r2SCAN+rVV10 gives SrCaSn2N4 (R-3m) a magnetization M of 0.0 μ_B/atom. r2SCAN meta-GGA predicts that Sr7LaPt2 (R-3m) has a formation enthalpy of -0.5 eV per atom. r2SCAN meta-GGA predicts that KTa2RuTe3 (#11) has an ωp (E ∥ a) of 0.13 eV, an unscreened plasma frequency along b of 2.62 eV, a plasma frequency for light polarized along c of 0.20 eV and a Drude plasma frequency anisotropy ratio at the r2SCAN level (largest over second largest of the three axes) of 8.7. HSE06 hybrid DFT predicts that ordered GeTe0.5Se0.5 (#166) has a calculated E_gap of 0.5 eV. r2SCAN+rVV10 predicts that Ga2SnTe4 (#97) has a cell volume per atom of 31 Å³/atom. TASK predicts that PdSeS (#19) has a calculated min. direct gap minus Eg (TASK mGGA) of 0.76 eV. r2SCAN meta-GGA gives the (2-1-13) surface of La4Hf3O12 (#148) a surface energy of 1.3 J m⁻². r2SCANh gives orthorhombic PbZrO3 a formation enthalpy of -2.7 eV per atom. r2SCAN+rVV10 predicts that InSb2O6 (#136) has a magnetization M of 0.0 μ_B/atom. r2SCAN+rVV10 gives BNH (#8) a calculated E_gap of 4.4 eV. r2SCAN meta-GGA gives CoRh3O6 (#146) a G of 123 GPa and a Young's modulus of 318 GPa. PBEsol, with independent particles gives Hf2IrAl3 (P63/mmc) (gap: HSE06) a thickness giving an optical density (OD) of 3 at a wavelength of 193 nm of 45 nm, a n (film, λ = 193 nm) of 1.99 and a film k at 193 nm of 2.33. r2SCAN meta-GGA gives LuCuO2 (#194) an average sound velocity vm of 2.44 km/s, a maximum speed of sound in any direction of 6.45 km/s, a slowest speed of sound in any crystal direction of 1.41 km/s, an acoustic impedance Z (polycrystal) of 38.3 MRayl and a minimum lattice thermal conductivity at 300 K (Cahill model) of 0.80 W/(m K). r2SCAN+rVV10 predicts that BiAsO4 (#11) has a G of 31 GPa and a Young's modulus of 79 GPa. r2SCAN+U gives CdVO3 (#2) (remark: without LO-TO splitting) a maximum zone-center phonon frequency (no LO-TO splitting) of 703 cm⁻¹. r2SCAN meta-GGA predicts that Ag2MgGeS4 (#121) has a bulk modulus B of 61 GPa. DD-RSH-CAM predicts that Si17C18 (#8) has a calculated E_gap of 2.9 eV. Boltzmann equation in PET-MAD, on a structure that the potential relaxed and DFT didn't gives BaZnI4 (P21/c) (temperature: 300) a relative coherence contribution to the lattice thermal conductivity at 300 K (BTE, machine-learned potential) of 63.83 %, a Γ_4ph/Γ_total of heat-carrying modes (300 K, BTE, ML potential) of 12.6 %, a Λ at κ_cum/κL = 0.5 (MLP-based phonon BTE, 300 K) of 5.5 nm, a phonon thermal conductivity along a at 300 K from the BTE with MLIP force constants of 0.21 W/(m K), a BTE-calculated LTC along the b axis at 300 K using a machine-learning force field (MLFF) of 0.28 W/(m K) and a c-axis κ_lat at 300 K from Boltzmann transport with a machine-learned force field of 0.19 W/(m K). r2SCAN meta-GGA gives BiSn4PTe4 (#79) a cell volume per atom of 31 Å³/atom. r2SCAN meta-GGA gives Gd3Al5O12 (#230) a frequency of the lowest-lying optic mode at the zone centre of 92 cm⁻¹. r2SCAN meta-GGA predicts that GaVO4 (#63) has a bulk modulus B of 112 GPa. r2SCAN+rVV10 gives pyrochlore Bi2Ti2O7 a G of 83 GPa and a Young's modulus of 219 GPa. PBEsol+U, of the electrons alone, at long wavelengths gives CrNbO4 (P2/c) a real part of the refractive index of 2.595 and a birefringence magnitude of 0.118. r2SCAN meta-GGA gives the (100) surface of LiAl2F7 (#15) (remark: may be polar) a surface energy of 2.8 J m⁻². r2SCAN+rVV10 gives the (109) surface of CsK8Br (#139) a surface energy of 0.2 J m⁻². r2SCAN+rVV10 gives BeSc2S4 (#227) a magnetization M of 0.0 μ_B/atom. r2SCAN meta-GGA predicts that MgAgSb (#216) has a calculated direct gap Eg^dir of 0.70 eV. r2SCAN meta-GGA predicts that GdB3O6 (#161) has a maximum on-site magnetic moment of 6.86 μB, a μ0M of 0.00 T and an energy of the lowest non-ferromagnetic order relative to the ferromagnetic state of -1.4 meV per magnetic atom. HSE06+D3 gives Sb2TeS5 (Cmcm) a cell volume per atom of 28 Å³/atom. r2SCAN meta-GGA predicts that orthorhombic Sr2Ge (Pnma) has a crystallographic density Dx of 4.07 g/cm^3, an energy relative to competing phases of -59 meV/atom and a cohesive energy (E_coh) of 3.14 eV per atom. r2SCAN meta-GGA predicts that KHfSb (#129) has a maximum on-site magnetic moment of 0.36 μB, a μ0M of 0.00 T, an absolute DOS spin polarization at EF of 0.00 % and an energy of the lowest non-ferromagnetic order relative to the ferromagnetic state of -20 meV per magnetic atom. r2SCAN+U predicts that YTiO3 (#29) has a calculated direct gap Eg^dir of 1.29 eV. Experiment gives YTiO3 (Pnma) a band gap of 1.0 eV (Mott gap, approximate).